Calculated properties

[r2SCAN meta-GGA] tetragonal Pd9CrTa2 in P4/mmm: near-Fermi-level density of states (DOS, window half-width ≈ 0.4 eV) = 0.386 states/eV per atom, degree of spin polarisation around EF = 40.93 %, maximum site-projected spin moment = 3.821 μ_B
[GGA-PBEsol] trigonal BiSnAuPd in P3m1, neutral V_{Pd}, 36-atom supercell: near-Fermi-level density of states (DOS, window half-width ≈ 0.4 eV) = 0.442 states/eV per atom